First-principles data

At the r2SCAN on HSE06 geometries level, Fe on Ga's site next to Zn on Ga's site in wurtzite GaN [P63mc] (charge 0, spin 2, about C1 symmetry, nucleus: Ga with 4 N at 1.94 to 1.97 Å, 3.2 Å from the atom with the most spin) (remark: the isotropic part lacks core polarization; in a test radical the isotropic part was over 25% off the all-electron value) shows a Fermi contact term for ⁶⁹Ga of 24.1 MHz and a dipolar hyperfine coupling T(⁶⁹Ga) (A∥ = A_iso + 2T) of 2.05 MHz.